{"compound": "In4AuPt(11-20) surface", "space_group": "#166", "system": "4.6 Å film", "method": "MACE-MPA-0 (machine-learned potential)", "specific surface energy [J/m²]": 0.6}
{"compound": "SrCd", "space_group": "Pm-3m", "method": "revTPSS", "electronic DOS in a window of about ±0.4 eV centered on the Fermi energy [states/eV per atom]": 0.732}
{"compound": "ZnMgSiO4", "space_group": "#24", "system": "In dopant on a Zn site (In(Zn)), 1 in 4", "method": "mBJ", "remark": "doubtful", "total magnetization of the cell [μB]": 1, "largest atomic spin magnetic moment [μB]": 0.437}
{"compound": "stibnite Sb2S3", "space_group": "Pnma", "system": "sheet, 3 layers", "method": "r2SCAN+D3(BJ)", "⟨dNN⟩ [Å]": 2.500, "thickness excluding van der Waals radii [Å]": 16.21, "mean interlayer d-spacing [Å]": 5.748}